Simulation summary

Task: estimate the Stillinger-Weber (force field) result for ordered Hg$_{0.5}$Cd$_{0.5}$Se [R3m] (remark: without LO-TO splitting).
Answer: highest-frequency Γ mode without LO–TO splitting 254 cm^-1